Relaxed structures from a DFT study of Ga on Hf's site near the interface of amorphous HfO2 on amorphous InGa3Zn2O8

They can include metastable forms and reference structures, such as a clean host or a free molecule. Learned potentials proposed many of the starting structures, and made any amorphous part.

A periodic cell (Ga31Hf39In10O160Zn20, net moment 1 μB), relaxed in r2SCAN:
260
Lattice="11 0 0 0 11 0 0 0 25.96" pbc="T T T"
O 6.261 8.383 0.018
Ga 0.846 4.828 0.217
O 0.612 1.326 0.38
Ga 1.803 9.344 0.551
O 4.503 5.73 0.74
O 4.264 10.978 0.665
O 0.506 8.058 0.829
O 3.437 8.443 0.916
Zn 4.759 1.878 0.985
O 10.259 5.819 0.966
In 9.713 2.431 1.091
O 7.683 9.948 1.33
Zn 7.271 0.842 1.713
O 1.825 5.51 1.688
O 7.171 5.856 1.715
Zn 7.077 7.96 1.787
In 9.786 9.802 1.814
O 1.047 10.364 1.931
Ga 1.403 1.298 2.118
O 6.21 2.608 2.147
Zn 5.71 4.56 2.082
Ga 4.502 9.762 2.088
O 3.157 2.026 2.175
Ga 0.503 6.775 2.277
O 9.032 7.776 2.324
O 0.595 3.047 2.371
O 9.347 0.843 2.452
Ga 8.89 5.593 2.525
In 3.467 6.759 2.469
O 8.882 3.708 2.562
Zn 2.639 3.837 2.706
O 5.24 8.072 2.852
O 5.771 0.049 2.979
O 1.707 7.852 3.164
O 4.25 4.887 3.38
O 3.354 10.16 3.478
Zn 7.543 2.838 3.633
O 10.584 5.799 3.57
Zn 4.06 1.007 3.698
Ga 1.512 9.666 3.718
Ga 0.181 4.076 3.885
O 1.189 0.762 4.044
O 10.323 9.632 3.969
O 8.164 6.052 4.274
In 10.101 0.79 4.475
In 9.081 7.939 4.48
Ga 6.763 10.647 4.455
O 1.91 4.284 4.571
Ga 5.481 7.866 4.698
O 7.123 8.884 4.688
O 3.501 6.902 4.849
O 8.03 0.996 4.883
O 10.273 2.946 5.016
O 6.625 3.529 5.134
Ga 3.486 5.052 5.167
O 3.686 1.99 5.25
Ga 7.235 5.176 5.549
O 1.664 9.352 5.583
O 5.898 6.41 5.707
O 5.894 0.276 5.953
In 1.919 1.228 6.004
Ga 2.797 8.045 6.088
Zn 5.058 2.894 6.189
O 4.614 8.702 6.316
O 9.763 7.902 6.443
O 10.843 0.311 6.505
Ga 7.488 1.163 6.72
Zn 0.062 9.3 6.674
Ga 10.467 3.392 6.781
O 4.083 4.53 6.849
Ga 4.792 10.388 7.091
O 8.007 5.168 7.242
O 10.616 5.151 7.189
O 1.052 2.604 7.341
O 3.104 0.06 7.385
Zn 5.664 7.222 7.396
O 9.082 2.325 7.516
O 6.321 2.323 7.594
Ga 9.2 6.576 7.588
O 2.116 7.4 7.661
O 8.338 10.779 7.693
Ga 9.96 0.648 8.127
Zn 1.013 5.85 8.201
O 7.419 7.608 8.203
O 0.556 9.767 8.588
O 5.831 10.391 8.598
In 7.704 3.621 8.686
Ga 4.241 4.672 8.787
Ga 7.53 9.408 8.76
O 4.607 6.691 8.906
Ga 2.292 10.373 8.894
Zn 1.818 2.612 9.026
O 3.842 2.844 9.143
Zn 5.553 1.529 9.19
O 10.318 6.836 9.155
Ga 2.912 7.408 9.402
O 2.445 5.441 9.528
O 6.031 4.652 9.553
O 3.542 9.19 9.554
O 10.09 1.004 9.918
Ga 10.855 8.662 9.931
O 9.072 9.217 9.863
O 2.039 0.774 10.013
O 7.247 2.012 10.11
In 6.44 6.662 10.143
O 8.86 4.244 10.34
O 6.561 8.877 10.478
Ga 9.664 5.856 10.635
O 1.444 7.766 10.576
Ga 4.971 9.886 10.608
O 4.91 0.709 10.759
O 1.322 3.177 10.796
Ga 8.519 0.973 10.959
Zn 0.56 0.344 11.147
In 3.405 2.079 11.2
O 8.278 6.883 11.18
Ga 1.961 4.918 11.369
Ga 8.186 8.792 11.546
Zn 7.445 3.483 11.685
O 3.652 4.135 11.65
O 0.056 5.288 11.682
O 0.092 9.532 11.736
O 5.264 6.717 11.883
In 10.55 3.118 12.075
O 8.405 10.554 12.084
O 8.735 2.207 12.3
O 4.613 9.428 12.365
Ga 4.881 5.093 12.531
Ga 1.135 8.096 12.481
O 2.137 6.354 12.819
O 0.212 1.192 12.868
O 3.074 1.081 12.963
O 6.285 4.041 13.045
Zn 5.792 8.123 13.157
O 7.688 8.261 13.29
O 1.335 3.695 13.431
O 10.618 7.399 13.395
Zn 9.937 10.642 13.36
Zn 3.534 10.272 13.609
O 9.758 4.204 13.847
Hf 0.278 5.529 13.884
O 2.146 8.675 14.02
Hf 1.727 1.913 14.156
O 4.307 5.295 14.339
Zn 9.023 7.596 14.574
Hf 3.178 6.974 14.691
O 5.643 2.014 14.884
O 4.935 7.98 14.913
O 8.575 10.825 14.889
Ga 7.122 0.895 15.009
O 0.084 10.469 15.032
Hf 5.635 4.021 15.113
O 1.662 5.734 15.379
O 2.938 10.866 15.38
O 8.393 2.266 15.533
O 5.804 10.597 15.455
O 3.11 2.639 15.579
O 7.207 5.124 15.628
O 10.058 6.023 15.615
O 0.572 1.901 15.844
Hf 9.031 4.195 15.781
Hf 9.867 0.825 16.138
O 7.934 7.963 16.129
Hf 1.439 9.485 16.098
Hf 4.39 1.008 16.233
Hf 6.1 8.831 16.485
O 2.677 7.764 16.575
O 10.935 8.119 16.773
O 10.901 4.062 16.969
O 5.362 3.978 17.104
Hf 0.626 6.218 17.079
Hf 1.766 2.995 17.201
O 5.877 1.215 17.645
O 5.401 7.176 17.556
O 9.982 10.398 17.576
O 8.402 4.316 17.729
Hf 6.782 5.611 17.846
Hf 9.071 8.507 17.776
O 2.035 10.213 17.829
O 9.479 1.833 17.938
O 4.819 9.717 17.949
O 3.409 1.871 17.953
O 2.106 4.843 18.029
O 7.382 9.674 17.958
Hf 3.602 8.081 18.442
O 0.968 1.865 18.689
O 8.161 6.862 18.694
Hf 5.227 2.846 18.854
Hf 10.006 3.645 18.887
O 10.687 5.752 18.877
O 1.593 7.522 18.982
Hf 9.996 0.442 19.312
Hf 6.332 10.939 19.258
Hf 2.58 0.49 19.363
O 6.019 4.767 19.475
O 10.078 8.419 19.573
O 3.781 6.468 19.7
O 6.862 2.091 19.825
Hf 1.728 5.634 19.938
O 4.562 0.928 20.023
O 3.15 9.429 20.093
O 8.792 4.525 20.25
O 0.707 10.782 20.207
O 8.285 10.808 20.156
O 0.647 3.948 20.363
Hf 9.412 6.488 20.444
O 9.761 2.111 20.52
O 4.111 3.442 20.454
Hf 0.904 8.765 20.535
O 6.073 9.725 20.955
O 2.302 1.608 21.18
Hf 4.7 5.317 21.205
Hf 7.603 3.238 21.305
O 0.363 6.783 21.271
O 8.005 7.67 21.325
Hf 0.5 2.324 21.54
O 2.611 5.577 21.762
Hf 8.049 9.611 21.829
Hf 4.303 9.027 21.876
O 10.214 9.462 21.945
Hf 4.162 2.001 22.017
O 6.606 4.882 22.005
O 5.251 7.17 22.037
O 2.234 8.421 22.164
O 6.188 2.127 22.515
O 9.107 5.695 22.465
O 4.168 10.947 22.525
O 4.208 3.97 22.918
O 8.661 2.811 22.982
Hf 7.209 6.653 22.953
O 0.436 3.486 23.147
Hf 1.591 6.74 23.094
O 0.378 0.935 23.242
O 7.181 8.682 23.517
O 8.627 10.755 23.501
Hf 10.619 10.147 23.748
Hf 9.611 4.392 23.907
O 3.141 1.709 24.034
O 0.28 8.19 23.968
O 4.251 8.912 24.017
Hf 7.076 2.187 24.412
O 3.073 6.353 24.417
O 0.287 5.782 24.538
O 5.771 5.951 24.475
Hf 3.893 10.853 24.562
O 6.037 0.298 24.689
Hf 1.236 2.174 24.664
O 8.467 6.525 24.734
Hf 4.111 4.471 24.804
O 1.898 10.276 24.949
O 8.001 3.906 25.105
Hf 7.466 9.952 25.164
O 5.395 2.994 25.41
Hf 10.163 7.348 25.412
Hf 4.614 7.446 25.358
O 10.647 3.488 25.537
O 2.303 3.812 25.488
O 9.573 9.405 25.513
Zn 7.166 5.47 25.821
O 8.18 1.255 25.888

A periodic cell (Ga31Hf39In10O160Zn20, net moment 1 μB), relaxed in r2SCAN:
260
Lattice="11 0 0 0 11 0 0 0 25.96" pbc="T T T"
O 6.263 8.376 0.019
Ga 0.842 4.827 0.212
O 0.611 1.325 0.378
Ga 1.805 9.34 0.552
O 4.506 5.727 0.739
O 4.268 10.976 0.664
O 0.514 8.048 0.822
O 3.441 8.44 0.916
Zn 4.758 1.877 0.981
O 10.258 5.82 0.969
In 9.71 2.424 1.086
O 7.68 9.945 1.334
Zn 7.267 0.841 1.71
O 1.827 5.505 1.686
O 7.179 5.855 1.717
Zn 7.079 7.956 1.788
In 9.783 9.804 1.82
O 1.045 10.36 1.933
Ga 1.402 1.294 2.117
O 6.21 2.61 2.144
Zn 5.71 4.561 2.077
Ga 4.504 9.76 2.087
O 3.158 2.022 2.177
Ga 0.506 6.772 2.274
O 9.037 7.778 2.334
O 0.596 3.041 2.374
O 9.347 0.843 2.459
Ga 8.897 5.591 2.531
In 3.469 6.756 2.466
O 8.887 3.706 2.558
Zn 2.642 3.836 2.702
O 5.242 8.068 2.854
O 5.773 0.049 2.983
O 1.709 7.85 3.166
O 4.254 4.886 3.38
O 3.355 10.154 3.478
Zn 7.545 2.846 3.626
O 10.594 5.793 3.57
Zn 4.057 1.003 3.7
Ga 1.512 9.664 3.723
Ga 0.191 4.072 3.886
O 10.327 9.635 3.979
O 1.196 0.757 4.055
O 8.183 6.046 4.292
In 10.111 0.792 4.486
In 9.089 7.94 4.49
Ga 6.77 10.645 4.455
O 1.92 4.273 4.575
Ga 5.486 7.859 4.697
O 7.127 8.88 4.69
O 8.044 0.983 4.902
O 3.502 6.894 4.861
O 10.281 2.946 5.021
O 6.641 3.531 5.134
Ga 3.498 5.042 5.17
O 3.701 1.972 5.266
Ga 7.25 5.171 5.566
O 1.661 9.347 5.59
O 5.909 6.404 5.707
O 5.905 0.267 5.958
In 1.932 1.218 6.022
Ga 2.797 8.042 6.093
Zn 5.083 2.88 6.189
O 4.617 8.694 6.319
O 10.852 0.33 6.539
O 9.769 7.914 6.457
Ga 7.499 1.142 6.732
Zn 0.062 9.32 6.692
Ga 10.5 3.393 6.782
O 4.11 4.518 6.852
Ga 4.799 10.381 7.093
O 10.62 5.156 7.182
O 1.09 2.626 7.344
O 8.003 5.174 7.281
O 3.108 0.036 7.403
Zn 5.671 7.228 7.389
O 9.125 2.335 7.547
O 6.356 2.325 7.595
Ga 9.206 6.587 7.601
O 2.122 7.417 7.68
O 8.363 10.789 7.735
Ga 9.978 0.66 8.186
Zn 1.008 5.864 8.206
O 7.416 7.621 8.203
O 0.543 9.802 8.618
O 5.849 10.392 8.587
In 7.756 3.598 8.698
Ga 4.261 4.653 8.788
Ga 7.532 9.412 8.775
O 4.615 6.646 8.893
Ga 2.304 10.363 8.922
Zn 1.804 2.635 9.053
Zn 5.567 1.488 9.178
O 3.845 2.848 9.156
O 10.323 6.815 9.168
Ga 2.923 7.394 9.416
O 2.44 5.44 9.533
O 6.084 4.618 9.62
O 3.562 9.178 9.585
O 9.079 9.187 9.888
O 2.039 0.784 10.014
O 10.042 1.046 9.999
Ga 10.869 8.682 9.967
O 7.261 2.028 10.116
In 6.427 6.667 10.135
O 8.949 4.127 10.471
O 6.553 8.878 10.486
Ga 9.674 5.828 10.647
O 1.457 7.799 10.585
Ga 4.962 9.875 10.679
O 4.932 0.695 10.778
O 1.249 3.159 10.815
Ga 8.456 0.971 11.014
O 8.262 6.828 11.137
Zn 0.567 0.433 11.187
In 3.421 2.053 11.195
Ga 1.929 4.881 11.348
Ga 8.177 8.753 11.547
Zn 7.284 3.535 11.568
O 3.61 4.113 11.661
O 0.099 5.351 11.679
O 5.217 6.734 11.85
O 0.147 9.598 11.755
O 8.403 10.53 12.082
In 10.426 3.171 12.152
O 4.632 9.41 12.441
O 8.379 2.144 12.534
Ga 4.815 5.122 12.525
Ga 1.208 8.162 12.495
O 2.167 6.407 12.836
O 3.05 1.014 12.932
O 0.098 1.281 12.889
O 6.23 4.072 13.022
Zn 5.83 8.069 13.176
O 7.716 8.236 13.267
O 10.68 7.487 13.395
Zn 9.956 10.543 13.353
O 1.27 3.707 13.469
O 9.667 4.411 13.737
Zn 3.744 10.336 13.797
Hf 0.318 5.593 13.863
O 2.222 8.741 14.06
Ga 7.64 1.521 14.179
Hf 1.754 1.898 14.169
O 4.25 5.274 14.317
Zn 9.05 7.658 14.541
Hf 3.196 6.985 14.701
O 8.495 0.029 14.788
O 5.919 2.009 14.8
O 5.018 7.82 14.915
O 0.02 10.44 15.021
Hf 5.576 4.015 15.1
O 2.781 0.092 15.359
O 8.719 2.466 15.386
O 1.685 5.755 15.391
O 5.321 10.396 15.354
O 3.229 2.732 15.467
O 7.132 5.154 15.625
O 10.114 6.122 15.594
Hf 9.04 4.387 15.768
O 0.638 1.871 15.864
Hf 9.853 0.858 16.104
Hf 4.539 1.076 16.124
O 7.945 8.033 16.084
Hf 1.451 9.524 16.065
Hf 6.068 8.845 16.478
O 2.694 7.802 16.577
O 10.97 8.169 16.785
O 10.922 4.104 16.928
O 5.356 3.915 17.09
Hf 0.677 6.275 17.093
Hf 1.814 3.033 17.159
O 5.399 7.168 17.526
O 9.945 10.418 17.549
O 5.861 1.161 17.628
O 8.406 4.343 17.693
Hf 9.066 8.521 17.748
Hf 6.754 5.606 17.843
O 2.072 10.218 17.806
O 9.467 1.847 17.914
O 3.418 1.875 17.881
O 7.381 9.682 17.931
O 2.126 4.865 18.035
O 4.874 9.65 18.08
Hf 3.597 8.082 18.462
O 0.995 1.947 18.662
O 8.145 6.866 18.663
Hf 10.027 3.651 18.841
Hf 5.207 2.814 18.851
O 10.689 5.762 18.855
O 1.583 7.52 18.974
Hf 9.946 0.441 19.291
Hf 2.56 0.528 19.312
Hf 6.302 10.891 19.251
O 5.991 4.752 19.46
O 10.069 8.42 19.559
O 3.781 6.478 19.712
O 6.849 2.079 19.808
Hf 1.718 5.635 19.945
O 4.534 0.933 20.002
O 3.107 9.434 20.103
O 0.68 10.799 20.142
O 8.787 4.519 20.207
O 8.263 10.789 20.151
O 4.09 3.437 20.444
O 0.625 3.963 20.367
Hf 9.405 6.485 20.417
O 9.749 2.113 20.497
Hf 0.892 8.783 20.526
O 6.063 9.723 20.981
O 2.28 1.607 21.172
Hf 4.696 5.308 21.202
Hf 7.609 3.23 21.277
O 0.354 6.79 21.261
O 8.003 7.666 21.316
Hf 0.482 2.326 21.53
O 2.604 5.578 21.765
Hf 8.041 9.603 21.831
Hf 4.28 9.023 21.874
O 10.219 9.477 21.933
Hf 4.146 1.996 22.006
O 6.604 4.875 21.985
O 5.245 7.164 22.039
O 2.215 8.425 22.173
O 9.102 5.68 22.44
O 6.178 2.125 22.499
O 4.149 10.944 22.519
O 4.202 3.966 22.911
Hf 7.207 6.641 22.94
O 8.655 2.808 22.967
O 0.427 3.484 23.143
Hf 1.579 6.74 23.09
O 0.371 0.933 23.238
O 7.197 8.665 23.525
O 8.623 10.75 23.501
Hf 10.614 10.147 23.745
Hf 9.6 4.393 23.899
O 3.133 1.708 24.03
O 0.26 8.187 23.962
O 4.25 8.912 24.015
Hf 7.07 2.179 24.393
O 3.069 6.353 24.414
O 0.282 5.781 24.537
O 5.772 5.943 24.472
Hf 3.889 10.853 24.558
O 6.033 0.29 24.676
Hf 1.229 2.175 24.657
O 8.477 6.492 24.719
Hf 4.108 4.467 24.796
O 1.897 10.271 24.95
O 7.991 3.893 25.096
Hf 7.463 9.948 25.166
O 5.389 2.986 25.401
Hf 10.156 7.346 25.412
Hf 4.615 7.441 25.351
O 10.64 3.488 25.534
O 2.299 3.811 25.484
O 9.568 9.401 25.519
Zn 7.167 5.46 25.82
O 8.172 1.248 25.884

A periodic cell (Ga31Hf39In10O160Zn20, charge -1), relaxed in r2SCAN:
260
Lattice="11 0 0 0 11 0 0 0 25.96" pbc="T T T"
O 6.258 8.38 0.024
Ga 0.83 4.827 0.212
O 0.602 1.325 0.378
Ga 1.799 9.34 0.558
O 4.501 5.731 0.738
O 4.266 10.976 0.664
O 0.507 8.049 0.819
O 3.436 8.443 0.919
Zn 4.758 1.877 0.988
O 10.252 5.821 0.967
In 9.703 2.429 1.091
O 7.678 9.952 1.333
Zn 7.266 0.849 1.712
O 1.822 5.511 1.677
O 7.173 5.857 1.726
Zn 7.077 7.965 1.794
In 9.775 9.811 1.827
O 1.034 10.363 1.932
Ga 1.392 1.297 2.121
O 6.219 2.605 2.142
Zn 5.721 4.554 2.106
Ga 4.503 9.763 2.091
O 3.15 2.021 2.169
Ga 0.502 6.775 2.271
O 9.031 7.779 2.34
O 0.588 3.047 2.366
O 9.339 0.852 2.467
In 3.465 6.758 2.471
O 8.884 3.715 2.561
Ga 8.887 5.601 2.552
Zn 2.631 3.836 2.69
O 5.243 8.072 2.851
O 5.769 0.05 2.979
O 1.702 7.858 3.159
O 4.244 4.88 3.363
O 3.344 10.162 3.47
Zn 7.559 2.843 3.644
O 10.591 5.799 3.566
Zn 4.052 1.004 3.706
Ga 1.5 9.672 3.724
Ga 0.177 4.074 3.885
O 10.317 9.647 3.976
O 1.187 0.767 4.051
O 8.188 6.048 4.318
In 10.107 0.796 4.51
In 9.092 7.945 4.503
Ga 6.777 10.665 4.454
O 1.909 4.282 4.552
Ga 5.502 7.862 4.694
O 7.136 8.898 4.673
O 3.506 6.887 4.836
O 8.042 1.009 4.912
O 10.271 2.954 5.023
O 6.599 3.581 5.083
O 3.68 2.007 5.241
Ga 3.489 5.036 5.153
Ga 7.26 5.172 5.613
O 1.643 9.341 5.579
O 5.933 6.43 5.727
O 5.89 0.299 5.928
In 1.92 1.258 6.024
Ga 2.795 8.043 6.062
Zn 5.081 2.885 6.175
O 4.609 8.707 6.269
O 9.779 7.926 6.46
O 10.869 0.359 6.56
Zn 0.061 9.345 6.718
Ga 7.497 1.149 6.765
Ga 10.476 3.42 6.789
O 4.094 4.528 6.822
O 10.644 5.191 7.127
Ga 4.796 10.386 7.054
O 1.087 2.674 7.338
O 8.037 5.132 7.314
O 3.108 0.049 7.371
Zn 5.687 7.284 7.395
O 6.341 2.35 7.557
O 9.13 2.362 7.568
Ga 9.205 6.586 7.593
O 2.13 7.427 7.652
O 8.407 10.773 7.698
Ga 9.966 0.714 8.216
Zn 1.034 5.869 8.164
O 7.45 7.624 8.194
O 5.876 10.344 8.508
O 0.571 9.799 8.624
Ga 4.285 4.667 8.744
In 7.722 3.561 8.833
Ga 7.557 9.424 8.775
O 4.62 6.695 8.872
Ga 2.325 10.386 8.908
Zn 1.845 2.646 9.031
Zn 5.608 1.407 9.136
O 3.847 2.87 9.131
O 10.353 6.814 9.141
Ga 2.936 7.421 9.387
O 6.058 4.662 9.521
O 2.468 5.458 9.498
O 3.571 9.197 9.563
O 7.383 1.77 9.854
O 9.094 9.163 9.905
O 2.066 0.804 10
O 10.107 1.075 10.035
Ga 10.889 8.687 9.967
In 6.439 6.667 10.117
O 6.57 8.889 10.476
O 8.993 4.127 10.564
Ga 9.73 5.846 10.618
O 1.473 7.783 10.574
O 4.941 0.665 10.742
Ga 4.953 9.849 10.721
O 1.32 3.193 10.803
Ga 8.459 1.011 11.038
O 8.278 6.775 11.141
Zn 0.615 0.394 11.176
In 3.487 2.066 11.162
Ga 1.994 4.937 11.305
Ga 8.172 8.757 11.569
O 3.635 4.113 11.687
O 0.15 5.348 11.652
O 0.18 9.584 11.752
O 5.286 6.683 11.852
In 10.56 3.117 12.062
O 8.449 10.546 12.086
Zn 7.936 4.143 12.328
O 4.569 9.327 12.423
O 8.373 2.169 12.543
Ga 4.885 5.087 12.523
Ga 1.219 8.149 12.49
O 2.159 6.391 12.825
O 3.095 1.082 12.921
O 0.149 1.246 12.886
O 6.278 4.096 13.167
Zn 5.831 8.066 13.208
O 7.719 8.245 13.269
O 10.672 7.474 13.365
Zn 9.96 10.535 13.352
O 1.157 3.673 13.541
O 9.492 4.513 13.575
Hf 0.29 5.582 13.821
Zn 3.742 10.326 13.752
O 2.185 8.707 14.081
Ga 7.64 1.523 14.174
Hf 1.784 1.861 14.178
O 4.211 5.252 14.295
Zn 9.032 7.65 14.509
Hf 3.192 6.972 14.691
O 8.492 0.045 14.813
O 5.93 1.997 14.848
O 5.006 7.787 14.951
O 0.016 10.426 15.022
Hf 5.462 3.976 15.156
O 2.783 0.083 15.343
O 8.793 2.491 15.328
O 1.658 5.75 15.359
O 5.379 10.376 15.388
O 3.28 2.742 15.47
O 10.103 6.072 15.556
O 7.07 5.112 15.683
Hf 8.985 4.393 15.791
O 0.671 1.838 15.89
Hf 1.465 9.517 16.049
Hf 9.865 0.853 16.099
Hf 4.552 1.008 16.129
O 7.951 7.996 16.09
Hf 6.078 8.818 16.473
O 2.679 7.764 16.586
O 10.96 8.141 16.768
O 10.914 4.087 16.927
Hf 0.677 6.254 17.068
Hf 1.817 3.014 17.165
O 5.311 3.945 17.161
O 9.953 10.405 17.546
O 5.862 1.163 17.649
O 5.392 7.157 17.568
O 8.402 4.332 17.703
Hf 9.07 8.505 17.741
O 2.09 10.173 17.816
O 3.409 1.845 17.883
O 9.457 1.836 17.91
Hf 6.724 5.595 17.866
O 7.387 9.665 17.938
O 2.121 4.859 18.027
O 4.872 9.649 18.082
Hf 3.589 8.081 18.457
O 0.988 1.941 18.671
O 8.145 6.851 18.669
Hf 10.037 3.638 18.842
Hf 5.192 2.794 18.872
O 10.69 5.753 18.851
O 1.58 7.516 18.986
Hf 6.299 10.875 19.245
Hf 9.939 0.428 19.286
Hf 2.557 0.503 19.309
O 6.01 4.726 19.51
O 10.065 8.412 19.56
O 3.772 6.463 19.714
O 6.844 2.068 19.824
Hf 1.715 5.632 19.939
O 4.526 0.923 20.012
O 3.11 9.427 20.115
O 0.674 10.786 20.137
O 8.797 4.509 20.214
O 8.26 10.78 20.152
O 0.628 3.955 20.369
Hf 9.401 6.481 20.41
O 9.754 2.1 20.492
O 4.069 3.432 20.454
Hf 0.887 8.773 20.527
O 6.059 9.718 20.987
O 2.274 1.587 21.177
Hf 4.684 5.304 21.212
Hf 7.588 3.245 21.271
O 0.347 6.783 21.264
O 8 7.663 21.32
Hf 0.48 2.316 21.524
O 2.593 5.573 21.767
Hf 8.036 9.6 21.832
Hf 4.276 9.021 21.878
O 10.213 9.473 21.936
Hf 4.133 1.99 22.013
O 6.593 4.876 22.012
O 5.236 7.162 22.041
O 2.209 8.422 22.179
O 9.093 5.68 22.445
O 6.162 2.127 22.504
O 4.146 10.941 22.527
O 4.19 3.965 22.921
Hf 7.202 6.643 22.946
O 8.64 2.809 22.959
O 0.416 3.476 23.141
Hf 1.573 6.736 23.091
O 0.365 0.929 23.241
O 7.186 8.668 23.527
O 8.618 10.748 23.501
Hf 10.608 10.143 23.746
Hf 9.593 4.387 23.892
O 3.123 1.703 24.033
O 0.253 8.184 23.964
O 4.244 8.911 24.02
Hf 7.06 2.182 24.392
O 3.063 6.355 24.416
O 0.272 5.778 24.533
O 5.767 5.946 24.478
Hf 3.882 10.85 24.563
O 6.029 0.292 24.678
Hf 1.219 2.175 24.658
O 8.464 6.501 24.725
Hf 4.101 4.471 24.806
O 1.89 10.267 24.954
O 7.982 3.898 25.092
Hf 7.459 9.952 25.167
O 5.382 2.986 25.403
Hf 10.149 7.343 25.413
Hf 4.61 7.441 25.358
O 10.63 3.487 25.532
O 2.289 3.811 25.483
O 9.563 9.4 25.52
Zn 7.161 5.461 25.829
O 8.17 1.252 25.879
